Simulation summary

Compound & Symmetry & System & Functional & Result \\
\hline
P212121 BaGeO3(001) on C2/m SrBi2O4(100) & - & - & r2SCAN+rVV10 & work of separation 0.395 J/m^2; minimum interfacial distance 2.75 angstrom; interface dipole potential 0.00370 eV \\
Ba$_{3}$GeO (010) [Pnma]/BN (110) [F$\bar{4}$3m] & - & - & r2SCAN+rVV10 & work of separation 1.12 J/m^2; minimum interfacial distance 1.41 angstrom; interface dipole potential -2.34 eV \\
AuNpN & P4/nmm & (103) facet & DFT-r2SCAN & surface energy 1.0 J/m^2 \\
Cu$_{2}$O (111) [Pn$\bar{3}$m]/MgAl$_{2}$O$_{4}$ (111) [Fd$\bar{3}$m], coincidence cell 2 & - & - & r2SCAN+rVV10 & work of separation 2.34 J/m^2; minimum interfacial distance 1.75 angstrom; interface dipole potential 2.82 eV \\